First-principles data

With PBEsol, we obtain for orthorhombic Lu4S3O4 (Amm2) (remark: without LO-TO splitting) a top zone-centre optical mode of 574 cm⁻¹. With PBEsol, we obtain for MgZn3S3Se (Amm2) (-1% biaxial strain in the (001) plane) a lowest zone-centre optic mode frequency (negative when imaginary) of 61.86 cm⁻¹, an average electronic part of the relative permittivity of 5.863 and a n∞ (orientational average) of 2.421. Calculations on tetragonal ordered InP0.75Sb0.25 (I-42m) with GFN1-xTB (tight binding) yield a bulk modulus B0 of 63 GPa. With r²SCAN, we obtain for rhombohedral CsYIn2Br6 (R3) an atomic volume of 41 Å^3/atom. Calculations on tetragonal Y3Co2Zn (P4/mmm) with r²SCAN yield a magnetic moment per atom of 0.2 μ_B/atom. With r²SCAN+D3(BJ), we obtain for Fr3ScF6 (I4/m) (remark: doubtful: it includes the strain energy of another functional's geometry) a formation energy from the elements of -3.5 eV atom⁻¹. With SevenNet-0 (machine-learned potential), we obtain for CuAs3O8 (C2/m) (remark: doubtful: the cell is unstable against strain in DFT) a bulk modulus B0 of 41 GPa. With r²SCAN, we obtain for monoclinic Sr2AgSn3 (Cm) an atomic volume of 29 Å^3/atom.